Formula	Case	Functional	Remark	ΔE‡ relative to the adsorbed reactants [eV]
α-cristobalite SiO2(101) with 4.9 NH2 per nm²	etch step (*O)3Si(NH2) + HCl(g) → (*O)3SiCl + NH3(g) (HCl replacing NH2), in-plane cell area of 1.63 nm²	RPBE//r2SCAN+rVV10	r2SCAN+rVV10 missed its lab check on barriers; a higher saddle may lie on the way; a lower path may exist; a proton is already shared or passed in the adsorbed state; the saddle covers only a later part of the step; the surface is metastable, as it has a lower form	1.32